F in the symmetric tilt Σ3(112)/[1-10] GB of fcc Cu, area per solute atom of 0.63 nm² / DFT-r2SCAN (remark: not checked against measurements) / energy change on moving the solute from a substitutional site in bulk Cu to the free-surface site where cleavage leaves it -2.15 eV